Computed values

DFT-r2SCAN predicts that the (001) surface plane of tungsten trioxide (space group Pbcm) (outermost layer a half layer of O, subsurface WO2) has an O surface-atom displacement along the outward normal, referenced to the slab center of 0.17 Å. DFT-r2SCAN predicts that the (101) surface of LaRhIrGe2 (space group P4/nmm) (ending in half a plane of La over RhGe) has a La surface-atom displacement along the outward normal, referenced to the slab center of -0.40 Å. r2SCAN+rVV10 gives the (100) surface of SnSbBS4 (space group P21) (ending in half a plane of S over B) a S surface-atom displacement along the outward normal, referenced to the slab center of 0.05 Å. DFT-r2SCAN predicts that the (101) surface plane of lanthanum silver oxysulfide (space group P4/nmm) (outermost layer S, subsurface AgO) has a S surface-atom displacement along the outward normal, referenced to the slab center of -0.07 Å. DFT-r2SCAN predicts that the (001) surface plane of La2O2Pt (space group I4/mmm) (outermost layer a half layer of Pt, subsurface La) has a Pt surface-atom displacement along the outward normal, referenced to the slab center of -0.37 Å. DFT-r2SCAN gives the (110) surface plane of Fe2La2O7 (space group Fd-3m) (outermost layer a half layer of O, subsurface a half layer of LaFe, a half layer of O and LaFeO3) an O surface-atom displacement along the outward normal, referenced to the slab center of -0.18 Å. r2SCAN+rVV10 predicts that the (001) surface plane of AgBaScTe3 (space group P21/m) (outermost layer Te, subsurface Te and Sc) has a Te surface-atom displacement along the outward normal, referenced to the slab center of 0.04 Å. DFT-r2SCAN predicts that the (001) surface of BaCaGaF7 (space group P2/c) (ending in 3 F over Ba) has a F surface-atom displacement along the outward normal, referenced to the slab center of -0.03 Å. DFT-r2SCAN gives the (010) surface plane of In2Na3O12P3 (space group C2/c) (outermost layer a half layer of Na2O4, subsurface Na) an O surface-atom displacement along the outward normal, referenced to the slab center of -0.01 Å and a Na surface-atom displacement along the outward normal, referenced to the slab center of 0.01 Å. DFT-r2SCAN gives the (101) surface of Ba3In2O6 (space group I4/mmm) (ending in InO over O) an In surface-atom displacement along the outward normal, referenced to the slab center of -0.16 Å and an O surface-atom displacement along the outward normal, referenced to the slab center of 0.04 Å. DFT-r2SCAN predicts that the (110) surface plane of europium(II) fluoride (space group Fm-3m) (outermost layer a half layer of EuF2, subsurface EuF2) has a Eu surface-atom displacement along the outward normal, referenced to the slab center of -0.16 Å and a F surface-atom displacement along the outward normal, referenced to the slab center of -0.13 Å. DFT-r2SCAN predicts that the (001) surface plane of Fe2Ni (space group Cmcm) (outermost layer Fe2Ni, subsurface Fe2Ni) has a Fe surface-atom displacement along the outward normal, referenced to the slab center of 0.03 Å and a Ni surface-atom displacement along the outward normal, referenced to the slab center of -0.12 Å. r2SCAN+rVV10 gives the (001) surface plane of CCoY2 (space group Immm) (outermost layer Y, subsurface CoC) an Y surface-atom displacement along the outward normal, referenced to the slab center of -0.04 Å. DFT-r2SCAN gives the (131) surface plane of HfN6Zr5 (space group C2/m) (outermost layer HfN6Zr5, subsurface HfN6Zr5) a N surface-atom displacement along the outward normal, referenced to the slab center of 0.07 Å, a Zr surface-atom displacement along the outward normal, referenced to the slab center of -0.12 Å and a Hf surface-atom displacement along the outward normal, referenced to the slab center of -0.12 Å. DFT-r2SCAN predicts that the (-113) surface plane of Ba4N4Zr (space group P-1) (outermost layer N (out of Ba2ZrN2), subsurface Ba (out of BaN), N (out of BaN), Ba2ZrN (out of Ba2ZrN2) and BaN) has a N surface-atom displacement along the outward normal, referenced to the slab center of -0.57 Å. r2SCAN+rVV10 gives the (110) surface plane of vacancy-ordered double perovskite cesium tellurium chloride (space group Fm-3m) (outermost layer a half layer of Cl, subsurface Cs2TeCl2) a Cl surface-atom displacement along the outward normal, referenced to the slab center of -0.03 Å. DFT-r2SCAN predicts that the (110) surface of GdAl (space group Pbcm) (ending in Gd over Gd and Gd) has a Gd surface-atom displacement along the outward normal, referenced to the slab center of -0.16 Å. DFT-r2SCAN predicts that the (001) surface plane of CaRuZn (space group Imma) (outermost layer a half layer of Zn, subsurface Ca) has a Zn surface-atom displacement along the outward normal, referenced to the slab center of -0.34 Å. DFT-r2SCAN gives the (101) surface plane of aragonite-type lanthanum borate (outermost layer 2 O, subsurface La) an O surface-atom displacement along the outward normal, referenced to the slab center of -0.11 Å. r2SCAN+rVV10 gives the (110) surface plane of NaCl-type scandium bismuthide (outermost layer a half layer of ScBi, subsurface ScBi) a Sc surface-atom displacement along the outward normal, referenced to the slab center of -0.35 Å and a Bi surface-atom displacement along the outward normal, referenced to the slab center of 0.12 Å. r2SCAN+rVV10 gives the (010) surface plane of Ba3O7Sn2 (space group Cmmm) (outermost layer O, subsurface Ba) an O surface-atom displacement along the outward normal, referenced to the slab center of 0.00 Å. DFT-r2SCAN predicts that the (010) surface plane of Ba2Cu2F12Fe (space group P-1) (outermost layer F, subsurface F and BaCuF) has a F surface-atom displacement along the outward normal, referenced to the slab center of -0.07 Å. DFT-r2SCAN gives the (001) surface plane of AsCoMn (space group Pnma) (outermost layer Mn, subsurface As) a Mn surface-atom displacement along the outward normal, referenced to the slab center of -0.11 Å. DFT-r2SCAN predicts that the (01-12) surface plane of GeO2V (space group R-3m) (outermost layer O, subsurface GeV) has an O surface-atom displacement along the outward normal, referenced to the slab center of -0.03 Å.